Calculations on a Cl atom (in AlClHO; bonded to Al; accepting an H bond from O) of the adsorbed product of the step O-AlCl2* + H2O → O-AlCl(OH)* + HCl (earlier: AlCl3 monomer binds at O-H and loses Cl as HCl) on hydroxylated hexagonal La₂O₃(0001) surface at a coverage of 10.0 OH nm⁻² (coverage 0.83 per nm²) with r2SCAN+rVV10 (remark: one of several forms of this termination; the surface is metastable, as it has a lower form; the product may have lower forms) yield a chlorine–aluminum bond length of 2.20 angstrom, a H···A hydrogen-bond length (accepted from O) of 2.56 angstrom and a vertical distance above the highest heavy atom of the adsorbate-free surface of 2.2 angstrom.